{"compound": "PdNi3Ge4", "space_group": "Pm", "method": "PET-OMat-S (machine-learned potential)", "lowest optical phonon at the zone centre (negative if imaginary) [cm⁻¹]": 92.75}
{"compound": "TiSe2", "space_group": "P4_2/nmc, no. 137", "system": "pressure: 8 GPa", "method": "PET-MAD-S 1.6 (machine-learned potential)", "lowest optical phonon at the zone centre (negative if imaginary) [cm⁻¹]": -81.64}
{"compound": "TaS2", "system": "nanosheet, +0.75% in-plane biaxial strain", "method": "PET-OMat-S (machine-learned potential)", "lowest optical phonon at the zone centre (negative if imaginary) [cm⁻¹]": 194.2}
{"compound": "Al2NP", "space_group": "P3m1, no. 156", "system": "strained +6.75% in shear between [0001] and [1-100]", "method": "PET-OMat-S (machine-learned potential)", "lowest optical phonon at the zone centre (negative if imaginary) [cm⁻¹]": 152.8}
{"compound": "LaCo3Si2", "space_group": "P6/mmm", "method": "WC", "lowest optical phonon at the zone centre (negative if imaginary) [cm⁻¹]": 68.86}
{"compound": "H2CdO2", "space_group": "P-3m1, no. 164", "system": "-1.5% [0001] uniaxial strain, lateral dimensions fixed", "method": "MACE-MPA-0+D3(BJ) (machine-learned potential)", "lowest optical phonon at the zone centre (negative if imaginary) [cm⁻¹]": 231.7}
{"compound": "MgHgBi", "space_group": "F-43m", "method": "r²SCAN+D3(BJ)", "lowest optical phonon at the zone centre (negative if imaginary) [cm⁻¹]": 84.65}
{"compound": "Ti2O3", "space_group": "R-3m", "method": "PBE", "lowest optical phonon at the zone centre (negative if imaginary) [cm⁻¹]": 50.85}
{"compound": "1T-PdTe2", "system": "under biaxial strain of -1% in the (0001) plane", "method": "PBEsol", "lowest optical phonon at the zone centre (negative if imaginary) [cm⁻¹]": 83.17}
{"compound": "fluorite-type SnO2", "space_group": "Fm-3m, no. 225", "method": "PBE", "lowest optical phonon at the zone centre (negative if imaginary) [cm⁻¹]": 283.6}
{"compound": "CdHgSSe", "space_group": "P3m1, no. 156", "method": "Stillinger-Weber (force field)", "lowest optical phonon at the zone centre (negative if imaginary) [cm⁻¹]": 41.30}
{"compound": "Sc2InAlO6", "space_group": "R3, no. 146", "system": "pressure: 4 GPa", "method": "r²SCAN", "lowest optical phonon at the zone centre (negative if imaginary) [cm⁻¹]": 176.5, "mean electronic relative permittivity": 4.077, "long-wavelength refractive index (mean over directions)": 2.019, "birefringence (extraordinary less ordinary index)": -0.057}